## MoVSi₄ [C2/m]
DFT (PBEsol) results
E_form: -0.6 eV/atom

## Co₁₆TiLa₂ [R3m]
DFT (PBE) results
E_form: -0.1 eV/atom

## ScSbS₃, two-dimensional (2D) nanosheet
rSCAN results
remark: doubtful: it includes the strain energy of another functional's geometry
E_form: -1.2 eV/atom

## HfFe₂BaO₆ [P4/mmm]
DFT (PBEsol) results
E_form: -2.0 eV/atom

## Hg₂Zn₅SeTe₆ [Imm2]
DFT (r2SCAN) results
E_form: -0.5 eV/atom

## Hf₃Si₃N₈ [R3̄m]
PET-OMAD-S (machine-learned potential) results
E_form: -1.2 eV/atom

## RhNb [P4/mmm]
AM05 results
E_form: -0.4 eV/atom

## Al₉Ir₂ [P2₁/c]
AM05 results
remark: doubtful: it includes the strain energy of another functional's geometry
E_form: -0.5 eV/atom

## W₂Se₃Te [Pmn2₁]
DFT (LDA) results
remark: doubtful: it includes the strain energy of another functional's geometry
E_form: -0.5 eV/atom

## RuFe [Pm-3m]
LAK results
remark: doubtful: it includes the strain energy of another functional's geometry
E_form: 0.0 eV/atom

## In3GaPSb3 [Amm2]
DFT (r2SCAN) results
E_form: -0.2 eV/atom

## WReS3Se [P3m1]
DFT (PBE) results
remark: doubtful: it includes the strain energy of another functional's geometry
E_form: -0.5 eV/atom

## BaSrHfZrO6 [F-43m]
PW91 results
remark: doubtful: it includes the strain energy of another functional's geometry
E_form: -3.6 eV/atom

## wurtzite beryllium telluride
DFT (PBE) results
remark: doubtful: the cell isn't fully relaxed
E_form: -0.2 eV/atom

## Al₂GaInSe₆ [P3̄m1]
DFT (r2SCAN) results
remark: doubtful: it includes the strain energy of another functional's geometry
E_form: -0.7 eV/atom

## HfWO5 [Pm]
DFT (r2SCAN) results
remark: doubtful: it includes the strain energy of another functional's geometry
E_form: -2.9 eV/atom

## Cu₃IrTi₄ [P4/mmm]
SCAN results
remark: doubtful: it includes the strain energy of another functional's geometry
E_form: -0.4 eV/atom

## Ga₇Ir₃Gd [R3̄c]
PBE+U results
E_form: -0.5 eV/atom

## Sc7InN8 [R-3m]
PET-OMat-S (machine-learned potential) results
E_form: -1.7 eV/atom

## Al₃Cu [P4/mmm]
DFT (PBEsol) results
E_form: -0.1 eV/atom

## GeBiSb3Se7 [P3m1]
DFT (r2SCAN) results
remark: doubtful: it includes the strain energy of another functional's geometry
E_form: -0.3 eV/atom

## Hf3Au4 [R-3]
DFT (r2SCAN) results
E_form: -0.5 eV/atom

## In₂Te₃ (indium(III) telluride) [Cc]
DFT (LDA) results
E_form: -0.2 eV/atom
experiment: In2Te3 (F-43m): formation enthalpy = -47.4 kcal/mol, or -0.411 eV/atom (298 K, combustion calorimetry)

## ReV₃S₄Se₄ [P6̄m2]
DFT (LDA) results
remark: doubtful: it includes the strain energy of another functional's geometry
E_form: -0.8 eV/atom